Calculated properties

Within DFT-HSE06, Sr<sub>2</sub>CuO<sub>2</sub>I<sub>2</sub> (space group #139) is found to have a calculated electronic band gap of a single layer of 2.30 eV.
Within DFT-HSE06, Y(SH)2I (space group P21/m) is found to have a calculated electronic band gap of a single layer of 3.30 eV.
Within r2SCAN+rVV10, copper niobium selenide (Cu<sub>2</sub>NbSe<sub>4</sub>) (space group #111) is found to have a calculated electronic band gap of a single layer of 0.00 eV and a calculated single-layer bandgap for one spin direction of 2.15 eV.
Al<sub>2</sub>Si<sub>2</sub>O<sub>5</sub>(OH)<sub>4</sub> (space group #1) was studied in r2SCAN+rVV10, where its calculated electronic band gap of a single layer equals 5.80 eV and its calculated minimum vertical band gap of the free-standing layer equals 5.98 eV.
Within DFT-HSE06, ZrSe<sub>2</sub>S (space group #11) is found to have a calculated electronic band gap of a single layer of 1.47 eV.
Within r2SCAN+rVV10, TlInGe<sub>2</sub>Br<sub>8</sub> (space group #2) is found to have a calculated electronic band gap of a single layer of 2.84 eV, a calculated minimum vertical band gap of the free-standing layer of 2.85 eV and a calculated monolayer band gap with spin-orbit coupling of 2.80 eV.
Within r2SCAN+rVV10, Y<sub>8</sub>C<sub>3</sub>S (space group #166) is found to have a calculated electronic band gap of a single layer of 0.00 eV.
Within DFT-HSE06, thallium bismuth tin oxide (Tl<sub>2</sub>Bi<sub>2</sub>SnO<sub>6</sub>) (space group #147) is found to have a calculated electronic band gap of a single layer of 4.04 eV.
Within DFT-HSE06, CrICl<sub>2</sub> (space group #12) is found to have a calculated electronic band gap of a single layer of 2.89 eV.
triclinic C5H6AgN3O3 (space group #1) was studied in DFT-HSE06, where its calculated electronic band gap of a single layer equals 3.78 eV.
Within r2SCAN+rVV10, CoNb2S6 (space group P-1) is found to have a calculated electronic band gap of a single layer of 0.00 eV.
calcium zinc chloride (CaZn<sub>2</sub>Cl<sub>6</sub>) (space group #12) was studied in DFT-HSE06, where its calculated electronic band gap of a single layer equals 5.75 eV.
CuMoTeO6 (space group P21212) was studied in DFT-HSE06, where its calculated electronic band gap of a single layer equals 3.64 eV.
CaTe<sub>2</sub>F<sub>10</sub> (space group #15) was studied in DFT-HSE06, where its calculated electronic band gap of a single layer equals 6.56 eV.
platinum tetrafluoride (space group #64) was studied in DFT-HSE06, where its calculated electronic band gap of a single layer equals 1.84 eV.
Within DFT-HSE06, RbAl(NH2)4 (space group P4/n) is found to have a calculated electronic band gap of a single layer of 4.23 eV.
Within DFT-HSE06, C5H7N2O3PZn (space group P21/c) is found to have a calculated electronic band gap of a single layer of 4.21 eV.